We ran RPBE on rescaled r²SCAN geometries on an interstitial S atom (S_i) in cubic TaC in Fm-3m, cubic (host C forced off its site and replaced there by S, exposed to 1 bar S2 gas, compound formation suppressed) (remark: not checked against measurements; the small cell strains the interstitial, raising its energy) and found that its log10 of the sulfur solubility (atoms per host atom) at 100 °C is -93.5, its log10 of the sulfur solubility (atoms per host atom) at 400 °C is -53.8 and its log10 of the sulfur solubility (atoms per host atom) at 800 °C is -35.3.

We ran rev-vdW-DF2 on a 4-atom Sb cluster on bare Ge(100), with buckled dimers (p(2×2)) (lowest form found, unreacted with the surface) (remark: the same calculation in r2SCAN+rVV10 missed its lab check; may include a change of the surface itself; the intact adatom is only metastable) and found that its energy gain per atom on clustering of isolated adatoms (positive if clustering is favourable) is 0.42 eV and its binding energy of one atom to the rest of the adsorbed cluster, relative to an isolated adatom (positive if bound) is 0.98 eV.

We ran ωB97M-V//ωB97X-D3(BJ) on IrCl(CO)3 + CH3CH2I → Ir(C2H5)ClI(CO)3 (gas phase, oxidative addition) and found that its Eckart transmission coefficient for the highest-energy transition state at 100 °C is 1.2, its Eckart transmission coefficient for the highest-energy transition state at 200 °C is 1.1, its Eckart transmission coefficient for the highest-energy transition state at 300 °C is 1.1 and its Eckart transmission coefficient for the highest-energy transition state at 400 °C is 1.

We ran r²SCAN+rVV10//rev-vdW-DF2 on the reaction Pt(MeCp)(CH3)3(g) + 3/4 HCHO(g) → Pt(s) + cyclo[C(CH2)CHCHCHCH](g) + 3/2 C2H2(g) + 3/4 CO(g) + 17/4 H2(g) (remark: this method missed its lab check, putting depositions too far uphill) and found that its ΔE_elec of reaction is 5.75 eV, its Gibbs free energy change at 200 °C for gaseous reactants and products each at 1 bar is 1.28 eV, its Gibbs free energy change at 300 °C for gaseous reactants and products each at 1 bar is 0.55 eV and its Gibbs free energy change at 400 °C for gaseous reactants and products each at 1 bar is -0.19 eV.

We ran rev-vdW-DF2 on the decomposition of Si3H8* to SiH3SiH2SiH2* + H* over silicon-terminated TaSi2(10-12) with preadsorbed chlorine (9.2 atoms/nm²) (cell cross-section 1.53 nm^2) (remark: this method missed its lab check on clean surfaces' barriers; the surface itself rearranges; an adsorbed state may be short-lived; it may split as it lands; the layer has a lower arrangement that the search missed; the layer rearranges into a higher form than its reference, and a lower one may exist; may include a further rebuilding of the surface; the layer is metastable; getting through the layer probably has a higher barrier) and found that its activation energy from the adsorbed reactant is 0.93 eV.

When a short-circuited Mo(110)/Hf0.5Zr0.5O2(001)/Mo(110) capacitor with a polar Pca2_1 film (8 cation planes thick, ordered alloy, bcc Mo strained to fit the film, abrupt single-domain model, polarization counted from cubic fluorite, with Ru in place of the metal of the electrode's first plane at its top interface, polarized toward the top interface, planes counted from the interface that the polarization points away from) is calculated with r²SCAN+rVV10 (remark: not checked against measurements; an electrode reconstructed), the average Bader charge of the cations in cation plane 1 is 2.46 e, the average Bader charge of the cations in cation plane 2 is 2.67 e, the average Bader charge of the cations in cation plane 3 is 2.67 e, the average Bader charge of the cations in cation plane 4 is 2.67 e, the average Bader charge of the cations in cation plane 5 is 2.67 e and the average Bader charge of the cations in cation plane 6 is 2.67 e.

We ran r²SCAN+rVV10 on the reaction Si-N + HBr → Si-Br + H-N of one molecule with one Si-N bond in amorphous SiOCN with 11 at.% H (Si40O40N18C10H14 model) (bond length 1.75 Å, site chosen for a low transition state and low product, attacked atom Si (2 O, 2 N), leaving atom N (3 Si, at 125° and 126° to the bond)) (remark: not checked against measurements; the glass is a bond-switching model) and found that its energy of the pre-reaction complex relative to the gas-phase molecule and the bare glass is -0.59 eV.

We ran PBEsol on HSE06 geometries on the Ga vacancy complexed with B on the Ga site (V_Ga–B_Ga) in GaAs (charge 0, spin 3/2, about Cs symmetry, nucleus: Ga with 4 As at 2.44 to 2.49 Å, 2.49 Å from the atom with the most spin, mean of 2 alike) (remark: the ground state is unsure; not a gapped ground state in this method; the isotropic part lacks core polarization) and found that its ⁶⁹Ga isotropic hyperfine coupling is -8.42 MHz and its ⁶⁹Ga anisotropic hyperfine parameter b (A∥ = a + 2b) is 1.48 MHz.

We ran PBEsol on HSE06 geometries on Ge on the Al site complexed with Ca on the Al site (Ge_Al–Ca_Al) in α-Al2O3 (charge +1, spin 1/2, about C1 symmetry, nucleus: Ca with 6 O at 2.06 to 2.37 Å, part of the defect, 4.08 Å from the atom with the most spin) and found that its ⁴³Ca nuclear quadrupole coupling constant is -5.13 MHz and its Voronoi atomic spin population ρ is 0.017 electrons.

When Li on the Ga site complexed with B on the Ga site (Li_Ga–B_Ga) in GaN (charge -2, C1 symmetry, local vibrational mode: the 3rd highest of 8 found about its light atoms, in a phonon gap) is calculated with r2SCAN (remark: its lab check passed, but had no case like this; further local modes may be missing), the harmonic frequency ω is 506 cm-1 and the harmonic vibrational frequency with the defect's ¹¹B replaced by ¹⁰B is 512 cm-1.

We ran r²SCAN+rVV10 on a single P adatom on monolayer 1T-PtSe2 (remark: not checked against measurements; the adatom is metastable, as it's lower once it enters or rearranges the surface) and found that its atomic adsorption energy with respect to the isolated atom (negative means binding) is -1.841 eV.

When an N vacancy near the interface of SiO2 on Si3N4 (model 2) (interface 2, depth 4.9 Å into a-Si3N4, 3 silicon neighbors) is calculated with r2SCAN (remark: one site in one model; the carrier is trapped on other atoms nearby; its rebonding leaves an atom further out short of a bond; not converged with the cell's size; the same calculation in HSE06 missed its lab check), the defect effective U parameter centered on charge state +1 is 1.45 eV.

We ran PBEsol on r²SCAN geometries on molybdenum interstitial in amorphous GeS2 (net charge +1, mean of the cells) (remark: not checked against measurements; a learned potential made the glass; the guest binds to a flaw of the glass in some cells; a lower path may be missing; charge or spin leaves the guest in some cells) and found that its barrier to diffuse 10 Å from its lowest-energy site is 2.56 eV.

When an ordered monolayer of the carboxylic acid C13H26O2 (R-COOH → RCOO* + H*, R = dodecyl, H* on a surface anion) on bare AlN(10-10) (2.59 molecules per nm², 2 per cell) is calculated with rev-vdW-DF2 (remark: this kind of calculation missed its lab check; such tilts were far too large), the mean θ_tilt (tail axis to surface normal) is 62.5 °.

We ran HSE06-D3(BJ) on r²SCAN+rVV10 geometries on 6-layer MoS2 with AbA BcB CaC AbA CaC AbA stacking (site order: bottom to top, uppercase = anion) (remark: not checked against measurements) and found that its electrostatic potential step Δφ across the slab (vacuum above minus below) is -153.0 mV and its 2D sheet polarization normal to the plane (positive toward the top) is -1.355 pC/m.

We ran r2SCAN on SnO2 in P42/mnm (rutile-type structure, in tension along [110], other stresses relaxed) (remark: this method missed its lab check; in r2SCAN an instability sets in before the peak) and found that its ideal tensile strength (first maximum of the true stress) is 26.6 GPa and its ideal strength normalized by Young's modulus is 0.074.